r2SCAN meta-GGA predicts that La2RuIn in Amm2 has an interband ε2 at 3 eV of 12 and an interband ε2 at 5 eV of 5.3. r2SCAN meta-GGA predicts that PPt₆SiSr₂ in R3̄m has an interband ε2 at 0.5 eV of 59, an interband ε2 at 0.75 eV of 46, an interband ε2 at 1 eV of 22, an interband ε2 at 1.25 eV of 12, an interband ε2 at 1.5 eV of 14 and an interband ε2 at 2 eV of 17. r2SCAN meta-GGA gives YCuAu in Cmcm an interband ε2 at 0.5 eV of 69, an interband ε2 at 0.75 eV of 46, an interband ε2 at 1 eV of 24, an interband ε2 at 1.25 eV of 17, an interband ε2 at 1.5 eV of 16 and an interband ε2 at 2 eV of 11. r2SCAN meta-GGA predicts that MoMnRhGe in F-43m has an interband ε2 at 0.5 eV of 21, an interband ε2 at 0.75 eV of 17, an interband ε2 at 1 eV of 22, an interband ε2 at 1.25 eV of 17, an interband ε2 at 1.5 eV of 23 and an interband ε2 at 2 eV of 28. r2SCAN meta-GGA predicts that GaRu₆Ta₅ in Immm has an interband ε2 at 0.5 eV of 54, an interband ε2 at 0.75 eV of 37, an interband ε2 at 1 eV of 25, an interband ε2 at 1.25 eV of 24, an interband ε2 at 1.5 eV of 24 and an interband ε2 at 2 eV of 27. r2SCAN meta-GGA gives MgRuSn in Imma an interband ε2 at 0.5 eV of 76, an interband ε2 at 0.75 eV of 22, an interband ε2 at 1 eV of 11, an interband ε2 at 1.25 eV of 11, an interband ε2 at 1.5 eV of 11 and an interband ε2 at 2 eV of 9.2. r2SCAN meta-GGA predicts that Sc2Mg2Cu3 in R-3m has an interband ε2 at 0.5 eV of 86, an interband ε2 at 0.75 eV of 58, an interband ε2 at 1 eV of 47, an interband ε2 at 1.25 eV of 30, an interband ε2 at 1.5 eV of 17 and an interband ε2 at 2 eV of 12. r2SCAN meta-GGA predicts that GeS₂Sc₆Se₃ in C2/m has an interband ε2 at 0.5 eV of 15, an interband ε2 at 0.75 eV of 6.5, an interband ε2 at 1 eV of 16, an interband ε2 at 1.25 eV of 7.5, an interband ε2 at 1.5 eV of 4.9 and an interband ε2 at 2 eV of 5.4. r2SCAN meta-GGA predicts that Ca₃Ga₇Pd₂ in R3̄m has an interband ε2 at 3 eV of 10 and an interband ε2 at 5 eV of 6.2. r2SCAN meta-GGA gives BaAuIn6 in P4/mmm an interband ε2 at 3 eV of 15 and an interband ε2 at 5 eV of 3.1. r2SCAN meta-GGA gives AuCa₈Mg₂ in C2/m an interband ε2 at 3 eV of 3.1 and an interband ε2 at 5 eV of 2.8. r2SCAN meta-GGA gives In₂MgSr₃ in Cmmm an interband ε2 at 3 eV of 5.3 and an interband ε2 at 5 eV of 3.0. r2SCAN meta-GGA gives Mg₄NbPt₅ in P4/mmm an interband ε2 at 3 eV of 12 and an interband ε2 at 5 eV of 6.8. r2SCAN meta-GGA predicts that Ca₂Cu₃Si in P6₃/mmc has an interband ε2 at 3 eV of 10 and an interband ε2 at 5 eV of 5.9. r2SCAN meta-GGA predicts that LaZnGa6 in P4/mmm has an interband ε2 at 3 eV of 21 and an interband ε2 at 5 eV of 6.6. r2SCAN meta-GGA gives Pd₂TiZr₃ in P4mm an interband ε2 at 3 eV of 12 and an interband ε2 at 5 eV of 9.2. r2SCAN meta-GGA gives Si₃SrY in Cmcm an interband ε2 at 0.5 eV of 57, an interband ε2 at 0.75 eV of 37, an interband ε2 at 1 eV of 34, an interband ε2 at 1.25 eV of 31, an interband ε2 at 1.5 eV of 21 and an interband ε2 at 2 eV of 13. r2SCAN meta-GGA gives CaGe₂NiRu in I4̄m2 an interband ε2 at 0.5 eV of 31, an interband ε2 at 0.75 eV of 24, an interband ε2 at 1 eV of 20, an interband ε2 at 1.25 eV of 23, an interband ε2 at 1.5 eV of 23 and an interband ε2 at 2 eV of 14. r2SCAN meta-GGA gives Au₆Pd₅Zr in Cmmm an interband ε2 at 0.5 eV of 86, an interband ε2 at 0.75 eV of 55, an interband ε2 at 1 eV of 40, an interband ε2 at 1.25 eV of 32, an interband ε2 at 1.5 eV of 31 and an interband ε2 at 2 eV of 23. r2SCAN meta-GGA gives Hf₃N in P6₃22 an interband ε2 at 3 eV of 14 and an interband ε2 at 5 eV of 6.4. r2SCAN meta-GGA gives CaPt₃Y₂ in P4/mmm an interband ε2 at 0.5 eV of 31, an interband ε2 at 0.75 eV of 9.7, an interband ε2 at 1 eV of 5.6, an interband ε2 at 1.25 eV of 11, an interband ε2 at 1.5 eV of 16 and an interband ε2 at 2 eV of 12. r2SCAN meta-GGA gives AsGe₂Sc₆Te₃ in C2/m an interband ε2 at 3 eV of 12 and an interband ε2 at 5 eV of 8.3. r2SCAN meta-GGA gives La₃NRu in Pnma an interband ε2 at 0.5 eV of 63, an interband ε2 at 0.75 eV of 35, an interband ε2 at 1 eV of 21, an interband ε2 at 1.25 eV of 19, an interband ε2 at 1.5 eV of 18 and an interband ε2 at 2 eV of 18. r2SCAN meta-GGA gives AgZnZr in P6₃/mmc an interband ε2 at 3 eV of 8.5 and an interband ε2 at 5 eV of 7.2.